Compound; Symmetry; Method; Result
orthorhombic C₅H₁₁NO; Fdd2; r2SCAN+rVV10; "per-atom electron population of the occupied N(2p) states 3.8; mean energy of the filled nitrogen 2p states measured from the valence band edge -4.15 eV"
tetragonal CuMgSi₂P₄; I4̄; r2SCAN; "per-atom electron population of the occupied Cu(3d) states 9.7; copper 3d band centre (filled states only, Fermi level at zero) -2.71 eV; per-atom electron population of the occupied Si(3p) states 2.4; per-atom electron population of the occupied P(3p) states 4.0; phosphorus 3p band centre (filled states only, Fermi level at zero) -2.94 eV"
tetragonal Ga₇NiY₂; P4mm; r2SCAN; "per-atom electron population of the occupied Y(4d) states 2.1; yttrium 4d band centre (filled states only, Fermi level at zero) -2.75 eV; per-atom electron population of the occupied Ni(3d) states 8.9; nickel 3d band centre (filled states only, Fermi level at zero) -2.23 eV; per-atom electron population of the occupied Ga(4s) states 1.0; gallium 4s band centre (filled states only, Fermi level at zero) -7.05 eV"
orthorhombic InAu₁₀Ca; Pmmm; r2SCAN; "per-atom electron population of the occupied Au(5d) states 9.8; gold 5d band centre (filled states only, Fermi level at zero) -4.52 eV; per-atom electron population of the occupied In(5s) states 1.7; indium 5s band centre (filled states only, Fermi level at zero) -4.56 eV; per-atom electron population of the occupied In(5p) states 1.8; indium 5p band centre (filled states only, Fermi level at zero) -3.67 eV"